DFT results

At the HSE06 with spin–orbit coupling level, the Si$_{0.6875}$Ge$_{0.3125}$/Si$_{0.96875}$Sn$_{0.03125}$ interface, strained to Si (001) shows a CBO (Si$_{0.96875}$Sn$_{0.03125}$ relative to Si$_{0.6875}$Ge$_{0.3125}$) of -0.112 eV, a VBO (Si$_{0.6875}$Ge$_{0.3125}$ relative to Si$_{0.96875}$Sn$_{0.03125}$) of 0.187 eV, a calculated energy gap of Si$_{0.6875}$Ge$_{0.3125}$ of 0.896 eV and a calculated energy gap of Si$_{0.96875}$Sn$_{0.03125}$ of 0.971 eV.
According to HSE06 with spin–orbit coupling, the CdTe/Zn$_{0.25}$Mg$_{0.75}$Te interface, strained to CdTe (001) has a CBO (Zn$_{0.25}$Mg$_{0.75}$Te relative to CdTe) of 0.771 eV, a VBO (CdTe relative to Zn$_{0.25}$Mg$_{0.75}$Te) of 0.433 eV, a calculated energy gap of CdTe of 1.27 eV and a calculated energy gap of Zn$_{0.25}$Mg$_{0.75}$Te of 2.47 eV.
According to r2SCAN+rVV10, P63mc CdS(10-10) on R-3m KNdTe2(0001) has a work of separation of 0.253 J m⁻², a shortest interatomic distance across the interface of 3.14 Å and a dipole potential step across the interface of 1.91 eV.
According to r2SCAN+rVV10 with HSE06 band edges, a cubic SrO(100)/cubic HfO$_{2}$(110) junction, coincidence cell 3 has a VBO (SrO relative to HfO$_{2}$) of -0.530 eV and a CBO (SrO relative to HfO$_{2}$) of -1.19 eV.
At the DFT-r2SCAN level, ZrSi$_{2}$N$_{4}$ in R$\bar{3}$m shows a calculated direct band gap of 2.27 eV.
According to r2SCAN+rVV10, cubic KCl(100)/tetragonal SnO$_{2}$(100) has a work of separation of 0.319 J m⁻², a shortest interatomic distance across the interface of 2.62 Å and a dipole potential step across the interface of -1.82 eV.
At the r2SCAN+rVV10 with HSE06 band edges level, Fm-3m Li2S(110) on C2 BaTi2O5(10-1) shows a VBO (Li$_{2}$S relative to BaTi$_{2}$O$_{5}$) of 1.39 eV and a CBO (Li$_{2}$S relative to BaTi$_{2}$O$_{5}$) of 2.14 eV.
At the HSE06 with spin–orbit coupling level, the GaAs$_{0.6875}$Sb$_{0.3125}$/In$_{0.0625}$Al$_{0.875}$Ga$_{0.0625}$As interface, strained to In$_{0.125}$Al$_{0.875}$As (001) shows a CBO (In$_{0.0625}$Al$_{0.875}$Ga$_{0.0625}$As relative to GaAs$_{0.6875}$Sb$_{0.3125}$) of 0.165 eV, a VBO (GaAs$_{0.6875}$Sb$_{0.3125}$ relative to In$_{0.0625}$Al$_{0.875}$Ga$_{0.0625}$As) of 0.893 eV, a calculated energy gap of GaAs$_{0.6875}$Sb$_{0.3125}$ of 0.867 eV and a calculated energy gap of In$_{0.0625}$Al$_{0.875}$Ga$_{0.0625}$As of 1.93 eV.